rev-vdW-DF2 gives the reaction HCHO* → HCO* + H* on Mo(110) precovered with 1.8 CH2CHCHCH2 per nm² (1.12 nm² cell) (remark: this method missed its lab check on clean surfaces' barriers; the layer has a lower arrangement that the search missed) a transition-state energy relative to the adsorbed reactant of 0.40 eV, a reverse activation barrier from the separately adsorbed products of 0.97 eV and a transition-state destabilisation relative to the clean surface, both energies referenced to the gas (positive = less stable) of -0.06 eV.